r2SCAN meta-GGA gives CSi [P6₃mc] (4H phase, sheared along [112̄3̄] on (112̄2), remaining stresses zero) a small-strain shear modulus of 191 GPa.
rev-vdW-DF2 gives the F-transfer step from adsorbed MoF₄ to the Mo(321) surface, MoF₄* → MoF₃* + F* (remark: this method puts whole depositions too far uphill) an energy of reaction with all species adsorbed separately of -0.69 eV.